DFT results

Task: estimate the r2SCAN+rVV10 result for the band of the antisymmetric Hf-Cl stretch of Cl bonded to Hf (2 modes per cell) at the reacting site after the step Ge-H* + HfCl4 → Ge-HfCl3* + HCl on (2×1)-reconstructed Ge(100) surface with each dimer atom capped by a single H (computational cell 1.3 nm² in area) (remark: not checked against measurements; this method's intensities are noisy on Si and Ge, and weak ones by twofold or more; the product may have lower forms).
Answer: IR intensity per cell from the dynamic dipole normal to the surface 1.1 km/mol

Task: estimate the r2SCAN meta-GGA result for a freestanding 1.67-nm-thick (001)-oriented thin film of NiSi [Pnma] (24 atomic layers thick, terminated on each side by Si 0.59 Å above the next Ni plane before relaxation, current in the [100] direction at 300 K) (remark: not checked against measurements; a slightly lower magnetic state may exist).
Answer: ballistic conductance per width G/W at -0.2 eV relative to the Fermi level 9.58 G₀/nm, ballistic conductance per width G/W at -0.1 eV relative to the Fermi level 10.6 G₀/nm, ballistic conductance per width G/W at +0.1 eV relative to the Fermi level 10.3 G₀/nm and ballistic conductance per width G/W at +0.2 eV relative to the Fermi level 11.8 G₀/nm